Calculations on Ba4MnZn3Ge4 (barium manganese zinc germanide) (I-42m, no. 121) with MS2 yield a density of states within about 0.4 eV of the Fermi energy of 0.242 states/eV per atom, a spin polarization near the Fermi level of 6.14 % and a largest on-site spin moment of 3.967 μ_B.

Calculations on Ga5P4As (Imm2) with DFT-PBEsol yield a lowest optical phonon frequency at Γ (imaginary shown as negative) of 72.08 cm-1, an average ε∞ of 11.16, a directionally averaged lattice thermal conductivity κL at 300 K of 41.92 W/(m K), a directionally averaged lattice thermal conductivity at 300 K without isotope scattering of 43.53 W/(m K) and a polarization-averaged long-wavelength refractive index of 3.340.

With DFT-HSE06, we obtain for ScGaN2 (scandium gallium nitride) (P2/m, no. 10) (-2.4% (100) biaxial strain) a largest Ga–ligand distance in the first coordination shell of 2.228 Å and a (100) out-of-plane strain of 1.683 %.

Calculations on In2CuGa3O6 (C2/m) with DFT-PBEsol yield a density of states within about 0.4 eV of the Fermi energy of 0.213 states/eV per atom, a Hill shear modulus of 62.74 GPa, a Hill-averaged Young's modulus of 164.4 GPa, a highest phonon frequency at q = 0 for the cell used in the calculation of 621.9 cm-1, a ΔH_mix relative to CuGaO2 (R-3m) and InGaO2 (R-3m) of 75.27 meV/atom and a Poisson's ratio from the Hill-averaged bulk and shear moduli of 0.310.